TiNb2HfO8 in Cmm2, Bi_Ti defect, sublattice concentration 1/4 | DFT (r2SCAN) | cell length a 6.782 angstrom | lattice constant b 6.794 angstrom | c 6.290 angstrom | ⟨dNN⟩ (dopant site, 6-fold coordination) 2.292 angstrom | volume change per atom 2.630 %
CoNi3Cu2 in P-3m1 | EAM (force field) | elastic tensor component C44 64.42 GPa | VRH Poisson's ratio 0.293 | aggregate compressional wave velocity VP 5.354 km/s | S-wave velocity of the polycrystalline material 2.897 km/s | ΘD (elastic) 430.0 K
pentacopper silicide in P-62m, V_Cu× defect (next to 9 Cu and 3 Si), 36 atoms per supercell | r2SCAN+D4 | density of states N(E) averaged over approximately EF ± 0.4 eV 0.313 states/eV per atom
Nb3Sb2Te5 in I-43m | DFT (LDA) | calculated max. energy gap near EF 0.825 eV | calculated HOMO-LUMO gap 0.825 eV
IrTa in I4_1/amd, (001) surface plane, 10.4 Å thick layer | hybrid DFT (HSE06) (remark: doubtful: it includes the strain energy of another functional's geometry) | surface formation energy 3.04 J m⁻²
HfCoNi4 in F-43m | DFT (LDA) | density of states N(E) averaged over approximately EF ± 0.4 eV 1.385 states/eV per atom | degree of spin polarisation around EF -45.95 % | highest spin moment of any atom 1.406 μB
ZnNbSc2 in P4/mmm, (110) surface plane, 6.5 Å thick layer | BLYP | density of states N(E) averaged over approximately EF ± 0.2 eV 1.081 states/eV per atom
Ga2V2O7 in C2/m | r2SCAN+rVV10 | CBM effective mass 0.84 mₑ
Ge3Zr2TiO9 in P3, Ga substituting for Ge (site 2 of 3), 1 in 9 | r2SCAN+rVV10 | net spin magnetization integrated over the cell 1 μB | highest spin moment of any atom 0.215 μB
TiNb3CN3 in R3m | DFT (PBEsol) | heat of formation -1.27 eV/atom
GaInSTe in P-3m1 | rVV10 | lowest optical phonon frequency at Γ (imaginary shown as negative) 19.67 1/cm
Al2Pd5 in P-1, V_Al× defect, 28-atom simulation cell, Al-rich chemical potentials | MACE-MPA-0 (machine-learned potential) | E_form 3.03 eV
LiCu3 in R-3m | DFT (PBEsol) | B0 111 GPa
NiIr2O6 in P4_2/mnm | DFT (r2SCAN) | mean atomic volume 10.2 Å³ per atom
Pt2SSe2Te in Cm, P_S defect (site 1 of 2), sublattice concentration 1/6 | rVV10 | substitution energy 0.42 eV
ZnCdMg2O4 in I-42m, (100) surface plane, 4.7 Å thick layer | r2SCAN+D3(BJ)-ATM | ionisation energy 6.07 eV
Ga2Ca3O6 in I4/mmm, (101) surface plane, 3.7 Å thick layer | r2SCAN+D3(BJ)-ATM | ionisation energy 5.84 eV
HfTa2Ge2 in P4/mbm, (100) surface, 10.4 Å film | hybrid DFT (HSE06) (remark: doubtful: it includes the strain energy of another functional's geometry) | surface formation energy 2.48 J m⁻²
PdLaSi in P6_3/mmc, (11-20) surface plane, 8.4 Å thick layer | MS-PBEl (remark: doubtful: it includes the strain energy of another functional's geometry) | surface formation energy 1.28 J m⁻²
Ag2GeSSe2 in Cmc2_1, (010) surface plane, 7.1 Å thick layer | r2SCAN+rVV10 | ionisation energy 5.64 eV
Ru4Si3Ge in R3 | optB86b-vdW (remark: doubtful: it includes the strain energy of another functional's geometry) | excess enthalpy over a mechanical mixture of P213 RuSi and P213 RuGe 11.86 meV atom⁻¹
BaMoO3 in P63/mmc, neutral Mo interstitial, 40-atom cell, from the pure elements | hybrid DFT (HSE06) (remark: doubtful: it includes the strain energy of another functional's geometry) | E_form 5.43 eV
GaCu2Ti3 in P4/mmm, (110) surface plane, 7.9 Å thick layer | mBEEF | vacuum work function 4.03 eV
RuCaSr2O6 in Fm-3m | WC (remark: not the ground state) | magnetic moment per atom 0.19 μ_B/atom
In2LaKCl6 in R3, H_i× defect, 30 atoms per supercell | hybrid DFT (HSE06) | maximum change in position of a host atom 1.239 angstrom
In6NP5 in P3m1, Si_N defect, sublattice concentration 1/4 | MACE-MPA-0 (machine-learned potential) | substitution energy -0.53 eV
Sc2Au2Zn3 in C2/m | DFT (PBEsol) | heat of formation -0.55 eV/atom
PtSnS2Te2 in P3m1, Ga_Sn defect, with 25% gallium | r2SCAN-L | density of states N(E) averaged over approximately EF ± 0.4 eV 0.214 states/eV per atom
ZnMgGe2P4 in I-4 | DFT (PBEsol) | B0 76 GPa
Ni5Pd in P-62m, (10-10) surface plane, 7.5 Å thick layer | HSE12s | magnetic moment per atom 0.86 μ_B/atom
Cu2SnBr6 in R-3, sheet, 2 layers | HISS | electron affinity χ 5.05 eV
ZnHgS2, (100)-oriented film, roughly 10 angstroms thick, using the ordered phase's crystallographic axes, outermost sulfur atoms replaced by tellurium | DFT (LDA) | ionisation energy 5.55 eV